Q: What does PBEsol on HSE06 geometries give for the Sr(Hf)–Ti(Hf) pair in monoclinic hafnia (spin-1/2 center with charge -1 and roughly C1 symmetry) (remark: this charge is never the stable one)?
A: The net spin on all the Hf atoms is -0.01 electrons, the net spin on all the O atoms is 1.01 electrons, the net spin on all the Sr atoms is 0.01 electrons and the net spin on all the Ti atoms is -0.01 electrons.